DFT results

rev-vdW-DF2 run on bare Co(0001), ordered monolayer of the phosphonic acid C7H9O3P (R-PO(OH)2 → RPO3H* + ½ H2, R = benzyl), 4.76 molecules per nm², 2 per cell (remark: not checked against measurements; uncertain by about 0.2 μB) finished: change in the ferromagnetic slab's spin moment on coating = -0.1 μB per molecule